Formula  Symmetry  Method  Magnetization M [μB per atom]
ZrNpSr2O6  #12  r²SCAN+U  0.00
PtNi2Na3O6  #12  r²SCAN+U  0.25